Computed values

When intermetallic PdAuSn₈ [No. 21] ((001)-plane biaxial strain: +1.5%, cell clamped out of plane) is calculated with DFT-PBE, the average nearest-neighbour interatomic distance is 2.856 angstrom, the shortest Au–X distance (X in the first shell) is 2.927 angstrom and the longest Au bond length in the first coordination shell is 2.959 angstrom.
We ran HSEsol on HgBa2CoO4 [P4/mmm] (+1.5% uniaxial strain along [100]) and found that its magnetic moment per atom is 0.37 μB/atom.
We ran DFT-PBEsol on TaNb3C2N2 [Pmm2] (-0.75% biaxial strain in the (100) plane) and found that its theoretical band gap is 0.00 eV.
When Pb₂SnTiO₆ (lead tin titanium oxide) [No. 99] is calculated with DFT-PBEsol, the directional harmonic mean hole mass ⟨1/m_h*⟩⁻¹ is 0.656 m_e.
We ran DFT-PBEsol on LaPt₂GeSn [No. 25] (uniaxial [001] strain of +1.5%) and found that its longest Ge bond length in the first coordination shell is 2.615 angstrom.
When LaCuOSe [P4/nmm] is calculated with GW (G₀W₀@PBE), the theoretical band gap is 2.28 eV. When it is measured, the band gap is 2.8 eV (ZrCuSiAs type).
We ran DFT-PBEsol on Zn₂SeTe [No. 115] (remark: doubtful: it includes the strain energy of another functional's geometry) and found that its energy relative to the R3m phase is -4.83 meV/atom.
We ran DFT-PBEsol on intermetallic TiMoCo₄ [No. 166] and found that its volume per atom is 11.7 Å3/atom.
We ran DFT-PBE on B1 MgO and found that its directional harmonic mean hole mass ⟨1/m_h*⟩⁻¹ is 0.853 m_e.
We ran DFT-PBEsol on SnGeSi₆O₁₆ [No. 5] (-2% equibiaxial strain in (010)) and found that its electron effective mass is 0.75 m_e.
When RuNb₂N₃ (ruthenium niobium nitride) [No. 164] is calculated with TPSS, the N(E) within ~0.2 eV of E_F is 0.348 states/eV per atom.
We ran EAM (force field) on TiAgAl2 [P4/mmm] (at 4.5 GPa) (remark: doubtful: it relaxed to a cell whose proportions differ from the given one's by over 8%) and found that its volume per atom is 16.4 Å3/atom.